Computed values

Formula  Space group  measured  Method  Remark  Heat of formation [eV/atom]
Ba9SeTe2  C2/m, No. 12  -  MACE-MPA-0 (machine-learned potential)  -  -0.83
KMnSe2  I-4m2  -  BEEF-vdW  -  -0.76
As2AuCuSr2  P-6m2, No. 187  -  GGA-PBEsol  -  -0.85
Cu2GeSeTe3Zn  P1, No. 1  -  SevenNet-l3i5 (machine-learned potential)  -  -0.24
Pb2SSe  R-3m, No. 166  -  GGA-PBEsol  -  -0.55
CsOSbSr2  P4/mmm, No. 123  -  MACE-MPA-0 (machine-learned potential)  -  -1.36
As2ScSi2Zr  P4mm, No. 99  -  DFT-LDA  -  -0.76
RbTe  Pbam, No. 55  -  LAK  doubtful: it includes the strain energy of another functional's geometry  -1.00
InS2Y  P6_3/mmc, No. 194  -  r²SCAN  -  -1.65
AlAsGaN  Pmn2_1, No. 31  -  r²SCAN  -  -0.42
Ga2In5Sb7  I-4m2, No. 119  -  r2SCAN+D3(BJ)  -  -0.20
SeTe7Zn8  P3m1, No. 156  -  PET-OMat-S (machine-learned potential)  -  -0.49
AgCaCuIn  F-43m, No. 216  -  PET-OMAD-S (machine-learned potential)  -  -0.20
germanium(IV) sulfide (GeS2)  Pa-3, No. 205  GeS2 (phase not stated): formation enthalpy -125.4 kJ/mol (298 K)  r2SCAN+D3(BJ)  -  -0.04
TaNbAu  P4/nmm  -  GGA-PBEsol  -  -0.14
Zn3In2Se6  R3  -  r²SCAN  -  -0.77